{"compound": "Ru4Ir4Ni intermetallic", "space_group": "I4/mmm, No. 139", "method": "DFT (r2SCAN)", "V/N [Å³ per atom]": 14}
{"compound": "scandium silver chromium oxide (ScAgCr2O8)", "space_group": "I-4m2, No. 119", "method": "PET-MAD-S 1.6 (machine-learned potential)", "V/N [Å³ per atom]": 12}
{"compound": "RuIr8 intermetallic", "space_group": "I4/mmm, No. 139", "method": "DFT (PBEsol)", "V/N [Å³ per atom]": 14}
{"compound": "cobalt aluminum silicide (Co2AlSi2)", "space_group": "P-3m1, No. 164", "method": "DFT (PBEsol)", "V/N [Å³ per atom]": 12}